DFT results

Calculations on a free-standing ZrO2 slab (parent phase: polar orthorhombic Pca21, orientation: (011), cation layers: 8) (polar axis [001], HCl-covered surfaces (1 HCl/38 Å² each)) with one-shot HSE06 on r²SCAN+rVV10 orbitals and geometries (remark: not checked against measurements; includes the effect of the field from its faces' net charge; the bare film is only metastable; it may have no barrier to the lower form; only metastable) yield an energy change from the bare film (per HCl taken up, negative if favorable) of -2.174 eV.